Cl grain-boundary diffusion in fcc Cu along the Σ5 (210)[001] symmetric tilt boundary by r2SCAN (remark: this method missed its lab check) => segregation energy from its most stable site in bulk Cu (negative if bound) -1.37 eV